{"compound": "periclase (MgO)", "system": "magnesium-site sodium, net charge -1 e", "method": "hybrid DFT (HSE06)", "distance from Na to O (the 6 nearest O) [Å]": 2.21, "stretching force constant between Na and O (the 6 nearest O) [eV/Å²]": 2.6}
{"compound": "monoclinic HfO2", "space_group": "P21/c", "system": "hafnium-site sodium, net charge -3 e", "method": "DFT (PBEsol)", "distance from Na to O (the 4th to 5th nearest O) [Å]": 2.33, "stretching force constant between Na and O (the 4th to 5th nearest O) [eV/Å²]": 0.9, "distance from Na to O (the 6th nearest O) [Å]": 2.36, "stretching force constant between Na and O (the 6th nearest O) [eV/Å²]": 0.6, "distance from Na to O (the 7th nearest O) [Å]": 2.41, "stretching force constant between Na and O (the 7th nearest O) [eV/Å²]": 0.3}
{"compound": "bixbyite In2O3", "space_group": "Ia-3", "system": "indium-site sodium, neutral defect on the C2 indium site", "method": "DFT (r2SCAN)", "distance from Na to O (the 2 nearest O) [Å]": 2.23, "stretching force constant between Na and O (the 2 nearest O) [eV/Å²]": 2.7, "distance from Na to O (the 3rd to 4th nearest O) [Å]": 2.25, "stretching force constant between Na and O (the 3rd to 4th nearest O) [eV/Å²]": 2.4, "distance from Na to O (the 5th to 6th nearest O) [Å]": 2.31, "stretching force constant between Na and O (the 5th to 6th nearest O) [eV/Å²]": 1.6}
{"compound": "corundum (Al2O3)", "system": "sodium in an interstitial position, net charge +1 e", "method": "hybrid DFT (HSE06)", "distance from Na to O (the 6 nearest O) [Å]": 2.03, "stretching force constant between Na and O (the 6 nearest O) [eV/Å²]": 7.3, "distance from Na to Al (the 2 nearest Al) [Å]": 2.21, "stretching force constant between Na and Al (the 2 nearest Al) [eV/Å²]": 7.6}